formula	space group	method	formation energy per atom [eV per atom]
rhombohedral Lu6WO12	R-3	HSE06	-3.40
orthorhombic K3Cu2Au12	Cmmm	r2SCAN	-0.18
AgMn12Se12At	P1	HSE06	-0.98
Mo7S13	Pmn21	r2SCAN+D4	-0.94
hexagonal Mg3Zr2Bi3	P6_3/mcm	r2SCAN+rVV10	-0.20
tetragonal CdZnSe2	P-4m2	HSEsol	-0.78
tetragonal Co2RhPd2	I4/mmm	r2SCAN	0.00
Ti4C3Bi	P63/mmc	r2SCAN	-0.78
Rb4Sn2Te7	C2	r2SCAN+rVV10	-0.76
Ta9Au8C6	P-3	r2SCAN	-0.36
Ti2Ta3Hg2C4	P-3m1	r2SCAN	-0.67
Ca3Sc8In3S16	C2/m	r2SCAN+rVV10	-1.96
LiPt2Cu3	Pmmm	r2SCAN	-0.26
Mg4Ta6GeC8	P2/m	r2SCAN	-0.37
monoclinic Ga2AlTaSb2O12	P2/c	r2SCAN	-2.24
tetragonal KPtVO4	P4_2/mnm	r2SCAN+rVV10	-1.82
KHf12B16Bi7	P3m1	r2SCAN+rVV10	-0.77
monoclinic Cu2HgSnSe3S	Cm	r2SCANh	-0.39
rhombohedral CdSn4Te5	R-3m	r2SCAN+rVV10	-0.30
Re4Te3S5	R3m	r2SCAN+rVV10	-0.47
triclinic RbCd17Zn17InSe36	P1	HSEsol	-0.77
rhombohedral Na2MgB4	R-3m	r2SCAN	0.04
tetragonal IrHgIn2	P4_2/mnm	r2SCAN+rVV10	-0.23
hexagonal KTaSe2	P6_3/mmc	r2SCAN+rVV10	-1.09